DFT results

- MgVN2 in R-3m: SevenNet-0 (machine-learned potential) E_form -1.00 eV atom⁻¹
- (100) IrPdSnZn surface in No. 119, t_film = 10.3 Å: r²SCAN surface formation energy 1.24 J/m²
- AlIn3O6 in No. 44: PBEsol (remark: doubtful: the cell and its end members may not have kept one structure) energy of mixing ΔE_mix (reference states: Al2O3 and In2O3, both in space group P63/mmc) 147.0 meV/atom
- GeNi2Sr in No. 194, neutral Ni-on-Ge antisite defect, 32-site supercell: LDA density of states within about 0.4 eV of the Fermi energy 0.672 states/eV per atom
- CdO in No. 223, neutral Cd vacancy, 24-site supercell: HSE06 calculated largest spacing between adjacent energy levels near the Fermi level 0.824 eV, calculated energy separation between the highest filled and lowest empty states 0.391 eV, M_tot per cell 2 Bohr magnetons, largest on-site spin moment 0.349 Bohr magnetons [observed: undoped CdO (Fm-3m): optical gap 2.5 eV]
- CuLaMg in No. 189, neutral Cu vacancy (9-fold site), 27-atom host supercell, chemical potentials taken from the elemental phases: HSE06 (remark: doubtful: it includes the strain energy of another functional's geometry) defect formation enthalpy ΔH_f 0.72 eV
- Al6CaIr in No. 123: SCAN+rVV10 (remark: doubtful: it includes the strain energy of another functional's geometry) E_form -0.50 eV atom⁻¹
- F7InSc2 in No. 65, neutral F vacancy (site 1 of 3), 30-site supercell: HISS calculated largest spacing between adjacent energy levels near the Fermi level 3.417 eV, calculated energy separation between the highest filled and lowest empty states 1.253 eV, M_tot per cell 1 Bohr magnetons, largest on-site spin moment 0.122 Bohr magnetons
- cubic Laves phase Os2Th, Y substituting for Th, 12.5% Y doping: r²SCAN+D3(BJ) density of states within about 0.4 eV of the Fermi energy 0.862 states/eV per atom
- Bi8Pd3Pt in No. 148: MS-PBEl (remark: doubtful: it includes the strain energy of another functional's geometry) E_form -0.24 eV atom⁻¹
- Ir8Pt in I4/mmm: HSEsol density of states within about 0.4 eV of the Fermi energy 0.770 states/eV per atom
- InSb2Se4 in No. 12: r²SCAN+D3(BJ) density of states within about 0.4 eV of the Fermi energy 0.370 states/eV per atom
- (100) CuEuGa3 surface in No. 107, t_film = 8.4 Å: r²SCAN (remark: not the ground state; doubtful) density of states within about 0.2 eV of the Fermi energy 0.744 states/eV per atom, spin polarization near E_F 44.83 %
- Cd2Mg in No. 69: PET-OMat-S (machine-learned potential) average volume per atom 22.0 Å^3/atom
- Ag8In2Mg in No. 12: PET-OMat-S (machine-learned potential) (remark: without LO-TO splitting) highest Γ-point phonon frequency 206 cm-1
- (001) AuInTe2 surface in No. 121, t_film = 13.8 Å: PBEsol surface formation energy 0.09 J/m²